Simulation summary

compound	system	method	remark	lower bound on log10(r_uptake on Ru(0001) / r_uptake on SiO₂) at 150 °C	lower bound on log10(r_uptake on Ru(0001) / r_uptake on SiO₂) at 250 °C	lower bound on log10(r_uptake on Ru(0001) / r_uptake on SiO₂) at 350 °C	upper bound on log10 of the uptake-rate ratio, Ru(0001) to SiO₂, at 150 °C	upper bound on log10 of the uptake-rate ratio, Ru(0001) to SiO₂, at 250 °C	upper bound on log10 of the uptake-rate ratio, Ru(0001) to SiO₂, at 350 °C
clean Ru(0001) surface versus an a-SiO₂ surface with 4.1 OH groups per nm²	initial uptake of (benzene)(1,3-cyclohexadiene)ruthenium after the inhibitor acetylacetone (enol) (100 Pa; a full layer wherever it stays), precursor at 10 Pa	transition-state theory on optB88-vdW//r²SCAN+rVV10 (no better than guessing on published processes)	r2SCAN+rVV10 missed its lab check on sticking probabilities; first steps on ideal surfaces, not a film's selectivity; one patch of a glass that a learned potential made; the limits are for a further step that takes 1 s or no time; the slab has a lower form; this approach missed its lab check on selectivity; uptake on Ru(0001) may be too high; uptake on SiO2 may be too low	-4.9	-4.4	-3.7	-3.8	-0.4	1.9